DFT results

[HSE06 hybrid DFT] rhombohedral IrCaF6 (R-3, rhombohedral): calculated least direct gap = 2.20 eV
[HSE06 hybrid DFT] monoclinic AsSCl (P21/c, monoclinic): calculated least direct gap = 3.14 eV